We ran r2SCAN+rVV10 on AuSc2F8 (C2/m, monoclinic) and found that its bulk modulus K is 44 GPa.

We ran r2SCAN on cesium hexachlorotantalate(V) (CsTaCl6) (P4_2/mcm, tetragonal) and found that its magnetic moment is 0.00 μB per atom.

We ran r2SCAN+rVV10 on α-vanadium oxysulfate (P4/n, tetragonal) and found that its D_calc is 3.62 g/cm3, its decomposition energy ΔEd (compound minus competing phases) is 11 meV/atom and its crystal binding energy relative to isolated atoms is 5.14 eV atom⁻¹. Experimentally, it has a density of 3.36 g/cm³ (α, powder, X-ray density).

When LiLaVO4 (P4/nmm) is calculated with r2SCAN+U, the magnetic moment is 0.00 μB per atom.